Computed values

DD-PBE0 on r²SCAN geometries run on single interstitial Co atom in a-GeSe2, q = 0, average of the lowest-energy sites of the cells (remark: not checked against measurements; a learned potential made the glass; the guest binds to a flaw of the glass in some cells) finished: solution energy relative to a free Co atom = -4.36 eV
optB86b-vdW on r²SCAN geometries run on WSi2 (tungsten silicide) (I4/mmm), copper replacing silicon, element-rich limits at μi = μi(pure element) or where a vacancy formation energy reaches zero, other compounds neglected (remark: not checked against measurements; may not be converged with the cell's size) finished: dissolution energy of Cu from bulk Cu (W-rich) = 0.57 eV, dissolution energy of Cu from bulk Cu (Si-rich) = 1.03 eV
optB86b-vdW on r²SCAN geometries run on MoN (molybdenum mononitride) (Pnma), silicon replacing molybdenum (remark: not checked against measurements; the perfect host can distort, which makes this less sure; may not be converged with the cell's size) finished: E_sol(Si), μ_Si = E_bulk(Si), μ_Mo = E_bulk(Mo) = 1.77 eV
r²SCAN on r²SCAN+rVV10 geometries run on amorphous SiO2 with one OH group to six Si (modelled as Si36O75H6), one H2 molecule, at one cell's lowest site, centred 2.58 Å from the nearest atom of the undisturbed glass, closest contact H to H 2.48 Å (remark: not checked against measurements; the glass is a bond-switching model) finished: gas insertion energy E_ins (w.r.t. the free gas, negative for binding) = -0.04 eV
r²SCAN+rVV10 run on non-crystalline SiOCN with 11 atom % H (represented by Si40O40N18C10H14), one H2O molecule, deepest energy well in a single cell, centered 2.18 Å from the closest atom of the undisturbed matrix, with a closest contact of 2.04 Å between O and H (remark: not checked against measurements; the glass is a bond-switching model; for the intact gas, which may also react with the glass) finished: gas insertion energy E_ins (w.r.t. the free gas, negative for binding) = -0.71 eV, E_sol(with ZPE) − E_sol(without ZPE) = 0.08 eV
DFT-r2SCAN run on TaN (P-6m2), O trapped at a vacancy of Ta, O next to 2 Ta and 4 N, including the vacancy's formation, O taken from O2 gas, removed Ta referred to the pure element (remark: not checked against measurements) finished: E_sol (no ZPE) = 2.68 eV, ZPE-corrected solution energy = 2.75 eV
DFT-r2SCAN run on Al3Sc (scandium trialuminide) (Pm-3m), interstitial carbon atom, most stable position, C coordination: 4 Al + 2 Sc, C precursor: CH4, by-product: H2 (remark: not checked against measurements) finished: E_sol (no ZPE) = 2.28 eV, ZPE-corrected solution energy = 1.73 eV
DFT-r2SCAN run on NiSi (Pnma), Mn on Si's site (remark: not checked against measurements) finished: E_sol(Mn), μ_Mn = E_bulk(Mn), μ_Si = E_bulk(Si) = 0.80 eV
RPBE on r²SCAN geometries run on Nb2N (niobium subnitride) (P-31m), silicon replacing nitrogen, energetically preferred site among the inequivalent ones (remark: not checked against measurements) finished: solution energy of Si relative to bulk Si and N2 = 3.93 eV
optB86b-vdW on r²SCAN geometries run on Ta2N (P-31m), Au on N's site, the lowest of the inequivalent sites, rich limits set by the pure elements or spontaneous vacancies, ignoring other compounds (remark: not checked against measurements) finished: dissolution energy of Au from bulk Au (Ta-rich) = 5.78 eV, dissolution energy of Au from bulk Au (N-rich) = 8.88 eV
DD-PBE0 on r²SCAN geometries run on an extra Sn atom in hydrogenated amorphous silicon nitride (SiN:H) with 20% H, charge +3, Fermi level at mid-gap, mean over cells' lowest sites (remark: not checked against measurements; the glass is a bond-switching model; charge or spin leaves the guest in some cells; the guest binds to a flaw of the glass in some cells) finished: solution energy relative to a free Sn atom = 2.29 eV
r²SCAN+rVV10 on r²SCAN geometries run on single interstitial Cu atom in a-MgAl2O4, charge +2, Fermi level at the gap centre, ⟨lowest-energy site⟩ averaged over the simulation cells (remark: not checked against measurements; a learned potential made the glass) finished: solution energy relative to bulk Cu = 2.60 eV, solution energy relative to a free Cu atom = -1.54 eV
DFT-r2SCAN run on Mo2C (molybdenum hemicarbide) (Pbcn), ruthenium replacing carbon (remark: not checked against measurements) finished: defect formation energy of dissolved Ru, carbon chemical potential from diamond, Ru from its bulk = 5.04 eV
rev-vdW-DF2 on r²SCAN+rVV10 geometries run on B- and P-doped silica glass with B:P:Si = 3:2:14 (simulated as Si28B6P4O75), one Ne atom, deepest energy well in a single cell, centered 2.92 Å from the closest atom of the undisturbed matrix, with a closest contact of 2.93 Å between Ne and O (remark: not checked against measurements; the glass is a bond-switching model) finished: gas insertion energy E_ins (w.r.t. the free gas, negative for binding) = -0.11 eV
optB86b-vdW on r²SCAN geometries run on RuAl (ruthenium monoaluminide) (Pm-3m), cobalt replacing ruthenium, element-rich limits at μi = μi(pure element) or where a vacancy formation energy reaches zero, other compounds neglected (remark: not checked against measurements) finished: dissolution energy of Co from bulk Co (Ru-rich) = 0.10 eV, dissolution energy of Co from bulk Co (Al-rich) = -1.15 eV
RPBE on r²SCAN geometries run on HfN (hafnium mononitride) (Fm-3m), nickel replacing nitrogen (remark: not checked against measurements) finished: solution energy of Ni relative to bulk Ni and N2 = 4.09 eV
DFT-r2SCAN run on an extra Cu atom in amorphous W2C, relaxed from the largest voids, mean over sites (remark: not checked against measurements; a learned potential made the glass; the glass settled further at some sites) finished: solution energy relative to bulk Cu = 0.83 eV
r²SCAN+rVV10 on rescaled r²SCAN geometries run on Ir (iridium) (Fm-3m), interstitial iodine atom, ground-state configuration, I adjacent to 6 Ir, I2 gas as the I reservoir (remark: not checked against measurements; the small cell strains the interstitial, raising its energy) finished: E_sol (no ZPE) = 12.72 eV, ZPE-corrected solution energy (ZPE from r2SCAN) = 12.77 eV
PBEsol on rescaled r²SCAN geometries run on Cu (copper) (Fm-3m), interstitial carbon atom, minimum-energy position, 6 Cu around C, diamond as the C source (remark: the same calculation in r2SCAN missed its lab check on heats of solution) finished: E_sol (no ZPE) = 2.63 eV
optB86b-vdW on r²SCAN geometries run on WC (tungsten monocarbide) (P-6m2), cobalt replacing tungsten, element-rich limits at μi = μi(pure element) or where a vacancy formation energy reaches zero, other compounds neglected (remark: not checked against measurements) finished: dissolution energy of Co from bulk Co (W-rich) = 2.69 eV, dissolution energy of Co from bulk Co (C-rich) = 2.20 eV
r²SCAN+rVV10 on r²SCAN geometries run on single interstitial Be atom in a-Si3N4, charge +2, Fermi level at the gap centre, ⟨lowest-energy site⟩ averaged over the simulation cells (remark: not checked against measurements; a learned potential made the glass; the guest binds to a flaw of the glass in some cells) finished: solution energy relative to bulk Be = -0.27 eV, solution energy relative to a free Be atom = -4.16 eV
r²SCAN+rVV10 on r²SCAN geometries run on an extra Na atom in amorphous Al2O3, charge +1, Fermi level at mid-gap, mean over cells' lowest sites (remark: not checked against measurements; a learned potential made the glass) finished: solution energy relative to bulk Na = -1.70 eV, solution energy relative to a free Na atom = -2.84 eV
DFT-r2SCAN run on WN (Pm-3m), interstitial Ti (remark: not checked against measurements) finished: solution energy of Ti relative to bulk Ti = -2.60 eV
r²SCAN on r²SCAN+rVV10 geometries run on amorphous Al3O3N, one Ar atom, at one cell's lowest site, centred 2.14 Å from the nearest atom of the undisturbed glass, closest contact Ar to O 2.50 Å (remark: not checked against measurements; a learned potential made the glass) finished: gas insertion energy E_ins (w.r.t. the free gas, negative for binding) = 2.25 eV
HSE06 on r²SCAN geometries run on single interstitial Ge atom in a-InGaZnO4, charge +4, Fermi level at the gap centre, ⟨lowest-energy site⟩ averaged over the simulation cells (remark: not checked against measurements; a learned potential made the glass) finished: solution energy relative to a free Ge atom = -8.56 eV
PBEsol on r²SCAN geometries run on single interstitial Ti atom in a-W4N, atom relaxed after insertion at the largest voids, unweighted mean over sites (remark: not checked against measurements; a learned potential made the glass; the glass settled further at some sites) finished: solution energy relative to bulk Ti = -0.41 eV
DFT-r2SCAN run on NiAl (Pm-3m), F trapped at a vacancy of Al, F next to 2 Al, one Ni atom moved from its own site to a site of Al, including the vacancy's formation, F taken from HF with release of H2, removed Al referred to the pure element (remark: not checked against measurements) finished: E_sol (no ZPE) = 3.28 eV, ZPE-corrected solution energy = 3.21 eV
r²SCAN+rVV10 on r²SCAN geometries run on additional Al atom in organosilicate glass (SiCOH) containing one CH3 group for every three Si, charge +2, Fermi level at the gap centre, ⟨lowest-energy site⟩ averaged over the simulation cells (remark: not checked against measurements; the glass is a bond-switching model) finished: solution energy relative to bulk Al = 3.03 eV, solution energy relative to a free Al atom = -0.71 eV
PBEsol on rescaled r²SCAN geometries run on TiSi2 (titanium disilicide) (Cmcm), interstitial oxygen atom, ground-state configuration, O adjacent to 2 Si and 2 Ti, O2 gas as the O reservoir (remark: not checked against measurements) finished: E_sol (no ZPE) = -0.68 eV, ZPE-corrected solution energy (ZPE from r2SCAN) = -0.63 eV
DFT-r2SCAN run on single interstitial Rh atom in a-Al2O3, charge +1, Fermi level at the gap centre, ⟨lowest-energy site⟩ averaged over the simulation cells (remark: not checked against measurements; a learned potential made the glass) finished: solution energy relative to bulk Rh = 2.93 eV, solution energy relative to a free Rh atom = -2.48 eV
HSE06 on r²SCAN geometries run on an extra Cd atom in hydrogenated amorphous silicon nitride (SiN:H) with 20% H, charge +2, Fermi level at mid-gap, mean over cells' lowest sites (remark: not checked against measurements; the glass is a bond-switching model) finished: solution energy relative to a free Cd atom = 1.52 eV
PBE0-D3(BJ) on r²SCAN+rVV10 geometries run on amorphous Si36F8O68 representing fluorosilicate glass (SiOF) with 7 at.% F, one triplet O2 molecule, deepest energy well in a single cell, centered 3.02 Å from the closest atom of the undisturbed matrix, with a closest contact of 2.91 Å between O and F (remark: not checked against measurements; the glass is a bond-switching model; the search can miss sites where the gas takes an electron or reacts) finished: gas insertion energy E_ins (w.r.t. the free gas, negative for binding) = -0.23 eV